LDA gives cubic SnSi3C4 [P-43m, cubic] (uniaxial strain ε = +0.8% along [111]) (remark: doubtful) a hole mass (harmonic mean over directions) of 0.613 m_e. LAK predicts that orthorhombic Hf3GeO8 [Cmmm, orthorhombic] (at 12 gigapascals) (remark: doubtful) has a hole mass (harmonic mean over directions) of 0.871 m_e. PBE predicts that orthorhombic Sn3SrBa2O9 [Cmmm, orthorhombic] (remark: doubtful) has a hole mass (harmonic mean over directions) of 1.020 m_e. SCAN predicts that BaSrHf2O6 [P4/mmm] (-1% uniaxial strain along [001]) (remark: doubtful) has a hole mass (harmonic mean over directions) of 1.255 m_e.